{"compound": "L10 PdAg", "space_group": "P4/mmm", "method": "r2SCAN+rVV10", "work of adhesion Wad on MgO(001) (r2SCAN+rVV10) [J/m2]": 1.55}
{"compound": "Cd2Sn2As3N", "space_group": "C2", "method": "r2SCAN+rVV10", "work of adhesion Wad on MgO(001) (r2SCAN+rVV10) [J/m2]": 0.24, "interface energy γ_int on MgO(001) from r²SCAN+rVV10 [J/m2]": 1.78, "r2SCAN+rVV10 wetting ratio with MgO(001)": 0.16}
{"compound": "Nb3Te", "space_group": "Pm-3n, #223", "system": "partner: MgO(001), face: (1 1 0)", "method": "r2SCAN+rVV10", "work of adhesion Wad on MgO(001) (r2SCAN+rVV10) [J/m2]": 1.56, "r2SCAN+rVV10 wetting ratio with MgO(001)": 0.40}
{"compound": "In4Bi3Sb", "space_group": "P-43m, #215", "system": "partner: MgO(001), face: (1 1 0)", "method": "r2SCAN+rVV10", "work of adhesion Wad on MgO(001) (r2SCAN+rVV10) [J/m2]": 0.25}